First-principles data

| Compound | System | Method | Remark | E_f + Em (lowest formation energy, long-range migration barrier), q = +1 [eV] |
|---|---|---|---|---|
| H_i in low-density a-InGaZnO4 (ρ = 5.24 g/cm³) | realization no. 4 of the 168-atom cell, electron chemical potential at the CBM, atomic reference ½H2 | HISS | a learned potential made the glass; the activation energy is too high, to judge by measurements; the highest saddle's energy is only estimated | 0.81 |